{"formula": "surface reaction Sc(C₂H₄)Cl₂_ads → ScCl₂_ads + C₂H₄_ads at the Al/Sc-terminated (111) surface of Al₃Sc", "xc": "RPBE//rev-vdW-DF2", "remark": "this method puts whole depositions too far uphill", "reaction energy relative to isolated adsorbed species, without coadsorbate interactions [eV]": -0.09}
{"formula": "diamond cubic Si", "sg": "Fd-3m", "case": "Ta on Si's site, net spin 1 μB at charge 0 and 2 μB at charge -1", "xc": "HISS + one-dimensional multiphonon theory with HSE06 coupling", "remark": "other routes probably dominate; such values missed their lab check badly, and real capture can be far faster", "direct multiphonon electron capture cross-section at 300 K, charge state 0 [cm²]": 4.6e-22}
{"formula": "freestanding (100)-oriented tetragonal HfO₂ (P42/nmc) thin film with a thickness of 8 cation layers", "case": "Miller indices refer to a 3.6 × 3.6 × 5.2 Å cell, 2 O per 37 Å² cell on each surface replaced by 2 F each", "xc": "r²SCAN+rVV10", "remark": "not checked against measurements; it may have no barrier to the lower form; only metastable", "average cation Bader charge in cation layer 1 from the surface (averaged over both surfaces) [e]": 2.68, "average cation Bader charge in cation layer 2 from the surface (averaged over both surfaces) [e]": 2.70, "average cation Bader charge in cation layer 3 from the surface (averaged over both surfaces) [e]": 2.68, "average cation Bader charge in cation layer 4 from the surface (averaged over both surfaces) [e]": 2.68}
{"formula": "Pt_Mo point defect in suspended monolayer 2H-MoTe₂", "xc": "rev-vdW-DF2", "equilibrium charge state at midgap [e]": 0.00}
{"formula": "aqueous cleavage of the Ge-Si bond of GeH-Si at a corner of a ten-atom cage cut from silicon and capped with H, as on a (111) face, with Si elsewhere (a cluster model of SiGe) by HF", "case": "3 additional explicit water molecules, 1 M etchant, direct pathway without adduct formation", "xc": "r²SCAN-D4/SMD//B3LYP-D4", "remark": "this method missed its lab check", "Gibbs free energy of the reactant complex relative to the separated reactants at 25 °C [kJ mol⁻¹]": 29.3, "activation free energy with respect to the isolated reactants at 25 °C (Ge–Si scission with Ge–F formation and H transfer) [kJ mol⁻¹]": 184.9, "G_rel of the product complex (25 °C, reference: infinitely separated reactants) [kJ mol⁻¹]": 48.7}
{"formula": "Hf₀.₅Zr₀.₅O₂ in the polar orthorhombic Pca2_1 structure with V replacing 12.5% of the cations and 3.12% of the cation sites left empty for charge compensation", "case": "zero stress, single Zr₁₄Hf₁₃V₄O₆₄ SQS, single domain, axis 1 ∥ long axis, axis 3 ∥ P (fluorite reference)", "xc": "r2SCAN", "remark": "not checked against measurements; the polar phase is strongly distorted; uncertain, as one strain is very soft", "piezoelectric tensor component d33 [pm/V]": -6.5, "piezoelectric tensor component d31 [pm/V]": -17.9, "piezoelectric tensor component d32 [pm/V]": 1.7, "piezoelectric tensor component d15 [pm/V]": -18.9, "piezoelectric tensor component d24 [pm/V]": 5.4}
{"formula": "Y-substituted Ga₀.₇₅Sc₀.₂₅N in the layered hexagonal phase, kept flat, with Y at 4.17% cation-site occupancy", "case": "unstressed, disorder represented by a single Ga₃₄Sc₁₂Y₂N₄₈ quasirandom cell", "xc": "LDA", "remark": "not checked against measurements", "a-axis length [Å]": 3.417, "c-axis lattice constant [Å]": 4.534}
{"formula": "bare Ru(0001)", "case": "reaction [C4H7O]* + Ru(tmm)(CO)3 → [C4H7O]Ru(tmm)(CO)2* + CO (Ru(tmm)(CO)3 = tricarbonyl(trimethylenemethane)ruthenium) at a full inhibitor layer of butanal (bound by butanal → C4H7O* + ½ H2; 3.8 per nm²), 1.57 nm² cell, gas at 10 Pa", "xc": "transition-state theory on optB88-vdW//r²SCAN+rVV10", "remark": "not checked against measurements; from a constrained structure, not a true saddle; with estimated vibrations", "log10 of the rate constant from the adsorbed state in s⁻¹ at 250 °C": -11.9}
{"formula": "gaseous NbF3", "case": "N₂ bath gas at 100 Pa, reactant at 10 Pa", "xc": "unimolecular rate theory on ωB97M(2)//PBE0-D3(BJ)", "remark": "the same calculation in ωB97M-V missed its lab check on main-group rates; a ground state's spin is unsure", "log10 of the upper limit to the total single-step unimolecular decomposition rate in s⁻¹ at 100 °C": -61.7, "log10 of the upper limit to the total single-step unimolecular decomposition rate in s⁻¹ at 200 °C": -45.9, "log10 of the upper limit to the total single-step unimolecular decomposition rate in s⁻¹ at 300 °C": -35.6, "log10 of the upper limit to the total single-step unimolecular decomposition rate in s⁻¹ at 400 °C": -28.5}
{"formula": "perovskite-phase SrTiO₃", "case": "(001) film at +2% biaxial strain, space group Ima2, pseudocubic axes a ≤ b", "xc": "LDA", "remark": "not checked against measurements", "unit-cell dimension a [Å]": 3.931, "b-axis lattice constant [Å]": 3.931, "c lattice parameter [Å]": 3.798, "V_cell/Z [Å3]": 58.68, "average M–X–M angle between connected octahedra [deg]": 168.0}
{"formula": "Si₀.₅Ge₀.₅(100)-(2×1) surface, each dimer atom capped by one F", "case": "etch step (*Ge)2GeF2 + HF(g) → (*Ge)GeF3 + *GeH (HF breaking the Ge-Ge back bond; once the site has reacted with 1 F2), in-plane supercell area: 1.22 nm2", "xc": "r²SCAN+rVV10", "remark": "not checked against measurements; one random arrangement of the alloy", "reactant adsorption energy before reaction (negative means binding) [eV]": -0.56, "product energy with respect to the separated reactants [eV]": -0.11}
{"formula": "N_O in amorphous In-Ga-Zn-O (In:Ga:Zn = 2:2:1)", "case": "at an O site originally bonded to In at 2.12 Å, Zn at 2.13 Å, In at 2.19 Å, In at 2.25 Å, Fermi level at the conduction band minimum, against ½N2 and ½O2", "xc": "DD-PBE0", "remark": "a learned potential made the glass; not checked against measurements, and a related check on crystals missed; a single hole may be bound too weakly; one site in one model", "defect formation energy E^f[X^q] for q = 0 [eV]": 4.72}
{"formula": "alpha-SnO", "sg": "P4/nmm", "case": "Ag on Sn's site", "xc": "r²SCAN+rVV10", "nearest-neighbour Ag–O distance, charge state -1 [Å]": 2.49, "displacement of Ag from the lattice site in charge state -1 [Å]": 0.35}
{"formula": "gaseous SnEt2", "case": "name: diethyltin", "xc": "binary-encounter-Bethe (BEB) theory on Hartree-Fock orbitals with an ωB97M-V threshold", "remark": "not checked against measurements", "electron-impact total ionization cross section (TICS) at 50 eV [Å²]": 15.6, "electron-impact total ionization cross section (TICS) at 70 eV [Å²]": 16.0, "electron-impact total ionization cross section (TICS) at 100 eV [Å²]": 15.1, "electron-impact total ionization cross section (TICS) at 200 eV [Å²]": 11.5, "electron-impact total ionization cross section (TICS) at 500 eV [Å²]": 6.55, "electron-impact total ionization cross section (TICS) at 1000 eV [Å²]": 3.92}
{"formula": "Li/Nb co-substituted wurtzite GaN with cation-site fractions of 8.33% Li and 8.33% Nb", "case": "unstressed, disorder represented by a single Ga₄₀Li₄Nb₄N₄₈ quasirandom cell", "xc": "r²SCAN+rVV10", "remark": "not checked against measurements", "a-axis length [Å]": 3.218, "c-axis lattice constant [Å]": 5.165}
{"formula": "Al(CH₃)₃* + RhCl₃* → Al(CH₃)₃Cl* + RhCl₂* on Rh(111)", "xc": "harmonic transition-state theory on optB88-vdW//rev-vdW-DF2", "remark": "the same calculation in rev-vdW-DF2 missed its lab check on barriers; a pose with a barely broken bond is lower; close to its periodic image, so may depend on the cell's size; only an estimate, as no saddle converged; further bonds break past the saddle", "log10(k_rev/s⁻¹) at 300 °C, per site at unit coverages": 13.1}
{"formula": "amorphous In-Ga-Zn-O (In:Ga:Zn = 1:3:6)", "case": "Zn atom (bonded to 4 O at 1.87 to 2.14 Å), undefected host, quenched structure no. 2", "xc": "r2SCAN", "remark": "such values missed their lab check; a learned potential made the glass", "⁶⁷Zn C_Q [MHz]": -31.0, "quadrupolar asymmetry parameter ηQ": 0.81}
{"formula": "Cu2O", "sg": "Pn-3m", "case": "interstitial H, with the pure elements as reservoirs", "xc": "r²SCAN with HSE06 band edges", "remark": "not checked against measurements", "defect formation energy with EF halfway between the VBM and CBM [eV]": 0.96, "thermodynamically stable charge state at EF = E_VBM + Eg/2 [e]": 0.00}
{"formula": "dehydrated surface of amorphous SiO₂ bearing strained, exposed Si centers and 1.4 free OH groups per square nanometer", "case": "aniline adsorbed, 1.45 nm² periodic slab model", "xc": "transition-state theory on r²SCAN+rVV10", "remark": "not checked against measurements; one patch of a glass that a learned potential made; the slab has a lower form", "Arrhenius activation energy of molecular desorption at 250 °C [eV]": 1.63, "log10 A (s⁻¹), molecular desorption, 250 °C": 18.4, "log10 k_des (k_des in s⁻¹) for desorption of the intact molecule at 150 °C": -1.0, "log10 k_des (k_des in s⁻¹) for desorption of the intact molecule at 250 °C": 2.7, "log10 k_des (k_des in s⁻¹) for desorption of the intact molecule at 350 °C": 5.2, "log10 k_des (k_des in s⁻¹) for desorption of the intact molecule at 450 °C": 7.0}
{"formula": "hydrogenation of the surface acac ligand to Hacac* by H₂O*, leaving OH*, on Ir(211)", "case": "Hacac: acetylacetone (enol), acac: acetylacetonate", "xc": "harmonic transition-state theory on r²SCAN+rVV10//rev-vdW-DF2", "remark": "the same calculation in rev-vdW-DF2 missed its lab check on barriers", "common logarithm of the rate constant of the forward reaction in s⁻¹ per site, at 200 °C and unit coverages": 9.3, "common logarithm of the rate constant of the forward reaction in s⁻¹ per site, at 300 °C and unit coverages": 9.8, "common logarithm of the rate constant of the forward reaction in s⁻¹ per site, at 400 °C and unit coverages": 10.1, "log10(k_rev/s⁻¹) at 300 °C, per site at unit coverages": 10.1}
{"formula": "ZnInGaO4", "sg": "R3m", "case": "As on O's site, on the 3a site with 1 Ga + 3 Zn neighbours at a mean 1.98 Å", "xc": "DD-RSH-CAM", "remark": "this method missed its lab check on levels", "ZPL position for hole capture by a center of charge -1 [eV]": 3.54, "relaxation energy E_rel (hole capture, initial charge -1) [eV]": 0.75, "average phonon energy ⟨ħω⟩ for hole trapping at a defect of charge -1 [meV]": 54, "Huang–Rhys factor S (lower bound, hole capture, q = -1)": 13.9, "classical hole capture barrier (q = -1) [eV]": 2.59, "Eem (radiative h⁺ capture, initial charge -1) [eV]": 2.79}
{"formula": "gas-phase dissociative electron attachment e⁻ + Me2S → CH3SCH2⁻ (rearranged) + H", "case": "parent molecule: dimethyl sulfide", "xc": "ωB97M-V//ωB97X-D3(BJ)", "remark": "not checked against measurements", "thermodynamic threshold (T = 0 K) [eV]": 1.71}
{"formula": "NH₂/NH-terminated β-Si₃N₄(0001) with 6.0 NH₂ nm⁻² and 6.0 NH nm⁻²", "case": "Sn atom (in C6H18N3Sn; bonded to 3 N, and to N of the surface) of the adsorbed product of the step N-H* + Sn(NMe2)4 → N-Sn(NMe2)3* + HNMe2, coverage = 0.67/nm2", "xc": "HSE06 ΔSCF on r²SCAN+rVV10 geometries", "remark": "not checked against measurements; the product may have lower forms", "core-level Sn 3d5/2 binding-energy shift (relative to Sn bonded to 4 N in gaseous Sn(NMe2)4) [eV]": -0.86}
{"formula": "an isolated pair of neutral Mg and Rb atoms", "case": "lowest electronic state found, head-on collision, by centre-of-mass energy", "xc": "scalar-relativistic r²SCAN", "remark": "not checked against measurements", "minimum internuclear distance at a collision energy of 1000 eV [Å]": 0.4881, "minimum internuclear distance at a collision energy of 3000 eV [Å]": 0.3181}
{"formula": "gas-phase dissociation B(OiPr)3 → B(OiPr)2 + OiPr", "xc": "ωB97M-V//ωB97X-D3(BJ)", "remark": "not checked against measurements", "bond cleavage energy at 0 K [eV]": 5.90}
{"formula": "hexagonal GaN", "case": "nitrogen–gallium divacancy (VN–VGa), charge +1, spin 1/2, about C1 symmetry, nucleus: N with 4 Ga at 1.94 to 1.96 Å, 2.98 Å from the atom with the most spin", "xc": "r²SCAN on HSE06 geometries", "remark": "in a test radical the isotropic part was over 25% off the all-electron value", "¹⁴N isotropic hyperfine coupling constant [MHz]": 4.79, "¹⁴N dipolar HFCC A_dip (A∥ = A_iso + 2A_dip) [MHz]": 2.14}
{"formula": "aqueous-phase oxidation by the HO₂⁻ anion of the Si-Si bond in SiH₂-Si on a silicon (100) surface modeled by an edge of a ten-atom silicon cage with H termination", "case": "extra explicit H2O: 3, etchant: 1 mol/L, reaction type: multistep oxidation", "xc": "ωB97M-V/SMD//B3LYP-D4", "remark": "this method missed its lab check", "Gibbs free energy barrier at 25 °C (largest rise from the reactants or any preceding minimum) [kJ mol⁻¹]": 45.0, "log10 of the Eyring rate constant per bond (s⁻¹) at 25 °C and 1 M etchant": 4.9, "log10 k_Eyring (second order, per bond, k in L mol⁻¹ s⁻¹, dilute limit, 25 °C)": 4.9}
{"formula": "gas-phase dipolar dissociation e⁻ + Zn(GeH₃)Cl → ZnCl⁻ + GeH₃⁺ + e⁻", "xc": "r²SCAN-D4//ωB97X-D3(BJ)", "remark": "not checked against measurements", "thermodynamic threshold (T = 0 K) [eV]": 8.99}
{"formula": "ordered Ge₀.₂₅Si₀.₇₅", "sg": "#115", "case": "Hf atom occupying a Ge lattice site (HfGe), alloy with an ordered atomic arrangement", "xc": "DD-RSH-CAM", "nearest-neighbour Hf–Si distance, charge state 0 [Å]": 2.59, "displacement of Hf from the lattice site in charge state 0 [Å]": 0.09}
{"formula": "amorphous In-Ga-Zn oxide (In:Ga:Zn = 1:1:4)", "case": "O atom (bonded to 1 Ga and 3 Zn at 1.97 to 2.05 Å), defect-free, quenched sample 2", "xc": "r²SCAN with semicore states", "remark": "such values missed their lab check; a learned potential made the glass", "NQCC C_Q for ¹⁷O [MHz]": -2.14}
{"formula": "amorphous indium zinc oxide with an atomic In:Zn ratio of 1:3", "case": "Zn atom (neighbours O at 2.01, 2.13, 2.15, 2.26 and 2.34 Å; H at 1.71 Å; nearest metal Zn at 2.82 Å; 1.71 Å from the defect) at interstitial H (charge -1; as H on metal; nearest metals Zn at 1.7 Å, Zn at 1.7 Å, In at 2.6 Å, Zn at 2.8 Å and Zn at 3.0 Å)", "xc": "HSE06 on r²SCAN geometries", "remark": "such values missed their lab check; a learned potential made the glass; usually not the lowest form at this charge; includes a lasting rearrangement of the glass", "⁶⁷Zn C_Q [MHz]": 14.8, "quadrupolar asymmetry parameter ηQ": 0.52}
{"formula": "Ca (single atom) / free-standing 1L h-BN with one V_B", "xc": "HSE06+rVV10 on r²SCAN+rVV10 geometries", "remark": "the same calculation in r2SCAN+rVV10 missed its lab check", "binding strength at the deepest site, measured from the isolated atom (positive if bound) [eV]": 7.05, "saddle-point energy for passing through, measured from the free-atom limit [eV]": -3.56, "energy relative to an adatom on the pristine sheet at its deepest site [eV]": -6.83, "transition-state energy of through-layer migration, adatom on the pristine layer as reference [eV]": -3.34}